Computed values

Al,Ge-codoped m-Hf0.5Zr0.5O2 (P21/c), 12.5% Al and 6.25% Ge per cation site, compensating V_O on 3.12% of O sites (fully relaxed, single Hf13Zr13Al4Ge2O62 SQS) was studied in HSE06, where its mean static relative permittivity at constant strain equals 17.7, its minimum principal static dielectric constant (clamped, constant strain) equals 16.1, its intermediate principal value of the clamped static dielectric tensor equals 18.3 and its largest principal low-frequency dielectric constant, clamped (fixed strain) equals 18.9.
Within rev-vdW-DF2//r²SCAN+rVV10, the reaction Hf(PMe3)2* + 4 F* → HfF4(PMe3)2(g) at the added Hf atom (originally bonded to 6 F) on HfF4(100) + 1 HfF4 unit (1.52 nm^2 surface supercell) (remark: not checked against measurements; a state may be metastable) is found to have an E_des of the etch product of 2.38 eV.